Calculated properties

crystal, space group, theory, static index of refraction (electronic only), electronic dielectric constant, index of refraction at 589 nm, birefringence Δn at long wavelengths, birefringence at a wavelength of 589 nm, ν_d
FrNiPdF5, Imma, r2SCAN+U shifted to the HSE06 gap, 1.66, 2.74, 1.68, 0.048, 0.056, 37
ZrH2Cl6, #15, r2SCAN+rVV10 shifted to the HSE06 gap, 1.79, 3.21, 1.83, 0.068, 0.075, 28